HSE06 hybrid DFT gives RuY₂LiO₆ (C2/m) (P = 10 GPa) a lattice constant a of 9.299 Å, a lattice constant b of 5.202 Å, a lattice constant c of 5.320 Å, a density of 6.039 g/cm³, a mean distance to the nearest neighbour of 1.966 Å and a shortest distance from O to its first shell of neighbours of 1.907 Å.
DFT (PBEsol) predicts that NaLi3Au4Br8 (R-3m) (+1.2% biaxial strain in the (0001) plane) has a volume of 28.2 Å³ per atom.